Within PET-MAD-S 1.6+D3(BJ) (machine-learned potential), In4TeSe2S (Cm, no. 8) ((100) biaxial strain, ε = -4.5%) is found to have a cell volume per atom of 28.2 Å3/atom.

Within DFT-r2SCAN, MgCu5 (Cmmm, no. 65) (lattice parameters set to MgNi5 values) is found to have a lowest optical-branch frequency at the BZ center (negative for an imaginary mode) of 172.0 cm^-1.

Within DFT-r2SCAN, Sr3CaSiGeO8 (C2) is found to have a largest normal-mode wavenumber at the simulation cell's Brillouin-zone center of 888.4 cm^-1 and an enthalpy of mixing ΔH_mix from the F222 end members Sr4SiGeO8 and Ca4SiGeO8 of 9.081 meV atom⁻¹.

Ge13C (I-4m2, no. 119) ((001) biaxial strain, ε = -1%) was studied in DFT-r2SCAN, where its lowest optical-branch frequency at the BZ center (negative for an imaginary mode) equals 52.17 cm^-1.